LDA predicts that ordered AlAs₀.₅Sb₀.₅ (space group P3m1) (+2% axial strain in the [11̄00] direction) has a lowest zone-center optical phonon frequency (negative if imaginary) of 39.90 1/cm.